DFT results

At the HISS level, a Si dangling bond (backed by three Si, a centre of the Pb family) near the interface of SiO2 on (001)-oriented Si (0.9 Å into the Si from interface 1, total charge 0, reaction: Si-F + H2O → Si-OH + HF) (remark: one path at one site in one model; the products have a lower arrangement; not checked against measurements) shows a final-state energy minus the summed energies of the separate neutral passivated site and gas-phase H2O molecule of 0.47 eV.